Hf2 Sb1 (I4/mmm, No. 139), bismuth-for-antimony substitution, substitution level 1/16 / optB88-vdW (remark: doubtful: it includes the strain energy of another functional's geometry) / ΔE<sub>sub</sub>: 0.87 eV
wurtz-stannite CZSiS, carbon-for-silicon substitution, substitution level 1/4 / HSE06 / ΔE<sub>sub</sub>: 4.37 eV
Al8 Ga3 La3 (Immm, No. 71), mercury-for-gallium substitution (10-fold site), substitution level 1/9 / OFR2 (remark: doubtful: it includes the strain energy of another functional's geometry) / ΔE<sub>sub</sub>: 0.11 eV
rock-salt zirconium(III) nitride (Fm-3m, No. 225), antimony-for-zirconium substitution, substitution level 1/16 / r²SCAN / ΔE<sub>sub</sub>: 7.26 eV
AlB2-type titanium diboride, gallium-for-titanium substitution, substitution level 1/8 / r²SCAN / ΔE<sub>sub</sub>: 5.74 eV
Mg1 Sn1 Zr6 (P-6m2, No. 187), tantalum-for-zirconium substitution (site 1 of 2), substitution level 1/18 / HSE06 / ΔE<sub>sub</sub>: 0.62 eV
Ga3 Ir4 Ni1 Y2 (C222, No. 21), rhodium-for-iridium substitution (site 1 of 3), substitution level 1/12 / r²SCAN / ΔE<sub>sub</sub>: -0.25 eV
As3 B1 Ga1 In1 (Imm2, No. 44), cadmium-for-indium substitution, substitution level 1/5 / PBEsol / ΔE<sub>sub</sub>: 0.28 eV
Al6 As3 Ga1 P4 (Imm2, No. 44), carbon-for-phosphorus substitution (site 2 of 2), substitution level 1/8 / LDA (remark: doubtful: it includes the strain energy of another functional's geometry) / ΔE<sub>sub</sub>: 2.52 eV
WTi2VC4 (P-1), Zr substituting for W, 1 in 4 / r²SCAN / ΔE<sub>sub</sub>: -1.07 eV
Al1 Pd2 Y1 (P6<sub>3</sub>/mmc, No. 194), nickel-for-aluminum substitution, substitution level 1/8 / HSE06 (remark: doubtful) / ΔE<sub>sub</sub>: 1.70 eV
beta-Mn-type Mo<sub>3</sub>Al<sub>2</sub>C, tin-for-aluminum substitution, substitution level 1/16 / HSE06 / ΔE<sub>sub</sub>: 1.25 eV
Al1 Ga1 S2 Se1 (Cm, No. 8), cadmium-for-aluminum substitution, substitution level 1/6 / r2SCAN+rVV10 (remark: doubtful: it includes the strain energy of another functional's geometry) / ΔE<sub>sub</sub>: 2.17 eV
Zr2Pd9Ge (P4/mmm), Sc substituting for Zr, 1 in 4 / r²SCAN / ΔE<sub>sub</sub>: -0.40 eV
enargite Cu<sub>3</sub>AsS<sub>4</sub>, platinum-for-arsenic substitution, substitution level 1/4 / optPBE-vdW (remark: doubtful: it includes the strain energy of another functional's geometry) / ΔE<sub>sub</sub>: 0.36 eV
AlN (F-43m), Au substituting for Al, 1 in 16 / LDA (remark: doubtful: it includes the strain energy of another functional's geometry) / ΔE<sub>sub</sub>: 7.99 eV
Ge1 H2 K3 N1 O3 (P-1, No. 2), indium-for-germanium substitution, substitution level 1/4 / SevenNet-l3i5 (machine-learned potential) / ΔE<sub>sub</sub>: 3.09 eV
Hf1 Pt2 Se8 Sn1 (P2/m, No. 10), chromium-for-platinum substitution (site 2 of 2), substitution level 1/4 / rMS-RPBEl (remark: doubtful: it includes the strain energy of another functional's geometry) / ΔE<sub>sub</sub>: -0.47 eV
Mg1 N4 Nb2 Sc1 (P2/m, No. 10), carbon-for-nitrogen substitution (next to 2 Mg, 3 Nb and 1 Sc), substitution level 1/16 / r2SCAN+D3(BJ) (remark: doubtful: the cell isn't fully relaxed) / ΔE<sub>sub</sub>: 1.69 eV
Pt1 Te1 (R-3m, No. 166), chromium-for-platinum substitution, substitution level 1/14 / PET-OMat-S (machine-learned potential) (remark: doubtful: it includes the strain energy of another functional's geometry) / ΔE<sub>sub</sub>: 1.09 eV
BaCo2N2 (I4/mcm), C substituting for N, 1 in 12 / SOGGA11 / ΔE<sub>sub</sub>: 0.74 eV
edgarite (Nb3FeS6) (P6322), In substituting for Fe, 1 in 4 / PBEsol / ΔE<sub>sub</sub>: 0.25 eV
Sr4IrO6 (R-3c), Ag substituting for Ir, 1 in 4 / N12 (remark: doubtful: it includes the strain energy of another functional's geometry) / ΔE<sub>sub</sub>: 2.42 eV
Ni3 Y1 (C2/m, No. 12), lutetium-for-yttrium substitution (16-fold site), substitution level 1/9 / PET-OMat-S (machine-learned potential) / ΔE<sub>sub</sub>: -0.26 eV